{"formula": "Au₃PSe₄", "sg": "Pmn2₁", "xc": "SOGGA11-X", "calculated bandgap energy [eV]": 2.21}